First-principles data

* the reaction CCHC(C)CHCHCC* → CCHCCHCHCC* + C* on Ru(0001): harmonic transition-state theory on RPBE//rev-vdW-DF2 base-10 logarithm of the forward reaction rate constant in s⁻¹ at 200 °C 3.9, base-10 logarithm of the forward reaction rate constant in s⁻¹ at 300 °C 5.6, base-10 logarithm of the forward reaction rate constant in s⁻¹ at 400 °C 6.8, base-10 logarithm of the per-site reverse rate constant in s⁻¹ at 300 °C and unit coverages 4.0
* Al(CH<sub>3</sub>)Br<sub>2</sub>(ads) → Al(CH<sub>3</sub>)Br(ads) + Br(ads) on the Mo(111) surface: harmonic transition-state theory on rev-vdW-DF2 (remark: this method missed its lab check on barriers) base-10 logarithm of the forward reaction rate constant in s⁻¹ at 200 °C 10.3, base-10 logarithm of the forward reaction rate constant in s⁻¹ at 300 °C 10.7, base-10 logarithm of the forward reaction rate constant in s⁻¹ at 400 °C 10.9, base-10 logarithm of the per-site reverse rate constant in s⁻¹ at 300 °C and unit coverages 7.5, log10 of the reactive sticking coefficient at 300 °C 0.0